Simulation summary

rhombohedral InGa₃AlP₅ in R3m by r2SCAN meta-GGA -> lattice parameter a 3.919 Å, unit cell dimension c 48.19 Å, mass density 3.931 g/cc, average nearest-neighbor distance ⟨dNN⟩ 2.376 Å, shortest interatomic distance 2.353 Å
LaYO3 in P2/m, neutral La vacancy, 30-atom cell by r2SCAN meta-GGA -> calculated maximum gap around the Fermi energy 3.046 eV, calculated HOMO-LUMO gap 0.785 eV